Computed values

Substitutional Sn on the Sb site in YCd2SbO6 [R3, No. 146] (1 in 4) was studied in PBE0 (remark: doubtful: the cell isn't fully relaxed), where its computed maximum gap around the Fermi energy equals 3.245 eV, its computed HOMO-LUMO energy gap ΔEHL equals 0.000 eV, its total spin magnetic moment of the cell equals 1 μB and its largest local magnetic moment (spin contribution) equals 0.199 μB.
Within B1WC, Cd9Se3Te5S [P3, No. 143] (far pair) is found to have a computed maximum gap around the Fermi energy of 1.153 eV and a computed HOMO-LUMO energy gap ΔEHL of 1.153 eV.
A neutral Ca-on-Cu antisite in quadruple perovskite CaCu3Mn4O12 [Im-3] (40-atom cell) was studied in DFT-HSE06 (remark: doubtful), where its computed maximum gap around the Fermi energy equals 1.292 eV, its computed HOMO-LUMO energy gap ΔEHL equals 1.292 eV, its total spin magnetic moment of the cell equals 19 μB and its largest local magnetic moment (spin contribution) equals 2.894 μB.
Li2MgGeTe4 [I-4, No. 82] was studied in DFT-r2SCAN, where its computed maximum gap around the Fermi energy equals 1.453 eV and its computed HOMO-LUMO energy gap ΔEHL equals 1.453 eV.